First-principles data

rev-vdW-DF2 predicts that CH3O on Ru(10-15) + 2.4 Me-amd/nm² precoverage (1.69 nm² cell, Me-amd: N,N'-dimethylacetamidinate) has a shortest O-Ru distance (adsorbate O, surface Ru) of 2.08 angstrom, a d_C–H of the adsorbed species of 1.11 angstrom and a d_C–O of the adsorbed species of 1.42 angstrom.